{"formula": "Re3V3Pt2", "sg": "P-6m2", "xc": "DFT (PBEsol)", "energy of formation [eV/atom]": -0.24}
{"formula": "MoZr5N6", "sg": "P-6m2", "xc": "DFT (PBEsol)", "theoretical band gap [eV]": 0.00}